DFT results

MnAl2B in Cmcm was studied in r2SCAN, where its heat of formation equals -0.21 eV/atom. Within r2SCAN, VRe₂(103) in I4/mmm is found to have a work function φ of 4.99 eV. LiScZrSn₂Ta₂O₁₃ in P2₁ was studied in HSE06, where its atomic volume equals 11.6 Å3/atom. Within r2SCAN, Al₂WO₆(110) in P4₂/mnm is found to have a valence band maximum below the vacuum level of 7.77 eV. BiBO₃(100) in P2₁2₁2₁ was studied in r2SCAN, where its surface energy per unit area equals 0.58 J m⁻². Within r2SCAN, RbGa₃O₅ in Pbcm is found to have a net magnetic moment μ of 0.00 μB/atom. Within r2SCAN, Zr3Co11B4 in P6/mmm is found to have a heat of formation of -0.31 eV/atom. Within r2SCAN, a neutral oxygen-site vacancy in Pt₂TiO₆ in P4₂/mnm (under oxygen-rich conditions) is found to have a formation enthalpy of 2.59 eV. BiAs₃O₆ in P4₃32 was studied in PBEsol, where its atomic volume equals 16.5 Å3/atom. Within r2SCAN+rVV10, the (001) surface of Ba2Sr2Cu2MgScO5TeSeF in Pmma is found to have an electron affinity Eea calculated with a semilocal XC functional of -0.17 eV and an ionisation potential from a semi-local functional of 1.80 eV. Within r2SCAN, HfTaPd₆(101̄1) in P6₃/mmc is found to have a surface energy per unit area of 1.98 J m⁻². Within r2SCAN, RhIrO₄(010) in Cmmm is found to have a work function φ of 6.21 eV. Li₂Ni₄O₅ in P6₃mc was studied in r2SCAN+U+rVV10, where its atomic volume equals 8.7 Å3/atom. SnO(SO₄) in Pnma (gap: HSE06, wavelength: 589, thickness: 500) was studied in r2SCAN with independent particles and HSE06's gap, where its polarization anisotropy of the absorption onset equals 0.69 eV, its linear absorption coefficient at a wavelength of 589 nm equals 0.00 per μm, its photovoltaic efficiency limit for an absorber thickness of 500 nm equals 0.0 %, its electronic contribution to the relative permittivity at the independent-particle level equals 2.82 and its Abbe value equals 54.6. Within r2SCAN, HoBiIn₂O₆ in Pmc2₁ is found to have an atomic volume of 13.2 Å3/atom. A neutral iron-site vacancy in L10 FePd (under iron-rich conditions) was studied in r2SCAN, where its formation enthalpy equals 1.34 eV.